DFT results

- cubic Zr3Zn3C (space group Fd-3m): DFT-r2SCAN shear modulus 84 GPa, Young's modulus 208 GPa
- orthorhombic PtSi (space group Pnma): DFT (LDA) shear modulus 78 GPa, Young's modulus 209 GPa
- Ga2BiTe (space group P4/mmm): DFT-PBEsol shear modulus 21 GPa, Young's modulus 57 GPa
- tetragonal MnPd5S (space group P4/mmm): r2SCAN+rVV10 shear modulus 53 GPa, Young's modulus 145 GPa
- V2Cr3Si3 (space group Ibam): DFT-r2SCAN shear modulus 115 GPa, Young's modulus 262 GPa
- orthorhombic Ni3RhSi2 (space group Pmc21): DFT-r2SCAN shear modulus 79 GPa, Young's modulus 211 GPa
- orthorhombic Na2SiOS2 (space group Cmc21): DFT-r2SCAN shear modulus 17 GPa, Young's modulus 44 GPa
- rhombohedral Nb3Mo3Al2 (space group R32): DFT-r2SCAN shear modulus 92 GPa, Young's modulus 240 GPa
- monoclinic Ca2Zn2As3 (space group C2/m): DFT-r2SCAN shear modulus 38 GPa, Young's modulus 94 GPa
- Fe2CoGa (space group F-43m): DFT-r2SCAN shear modulus 58 GPa, Young's modulus 156 GPa
- CeMoO4 (space group C2/c): r2SCAN+U shear modulus 70 GPa, Young's modulus 184 GPa
- cubic Sm3ErO6 (space group Ia-3): DFT-r2SCAN shear modulus 60 GPa, Young's modulus 159 GPa
- monoclinic AgRhTe4 (space group P2/m): r2SCAN+rVV10 shear modulus 27 GPa, Young's modulus 66 GPa
- orthorhombic PdPt15Se16 (space group Fmmm): DFT-r2SCAN shear modulus 25 GPa, Young's modulus 69 GPa
- monoclinic Ca3Ga3Al (space group C2/m): DFT-r2SCAN shear modulus 31 GPa, Young's modulus 76 GPa
- orthorhombic BaPt2In5 (space group Immm): DFT-r2SCAN shear modulus 34 GPa, Young's modulus 87 GPa
- Dy2FeSbO7 (space group Imma): r2SCAN+U shear modulus 105 GPa, Young's modulus 266 GPa
- orthorhombic La2RhSi (space group Amm2): r2SCAN+rVV10 shear modulus 14 GPa, Young's modulus 40 GPa
- tetragonal Na2HgSiTe4 (space group I-42m): r2SCAN+rVV10 shear modulus 10 GPa, Young's modulus 26 GPa
- Pb7ZrSn8Te16 (space group C2/m): r2SCAN+rVV10 shear modulus 13 GPa, Young's modulus 37 GPa
- orthorhombic CsNdCuTe3 (space group Cmcm): DFT-r2SCAN shear modulus 8 GPa, Young's modulus 20 GPa
- trigonal SrCd2P2 (space group P-3m1): DFT-r2SCAN shear modulus 37 GPa, Young's modulus 92 GPa
- Y3GeN (space group Cmcm): DFT-r2SCAN shear modulus 57 GPa, Young's modulus 142 GPa
- tetragonal In8Te3Se16S (space group I4/m): r2SCAN+rVV10 shear modulus 18 GPa, Young's modulus 45 GPa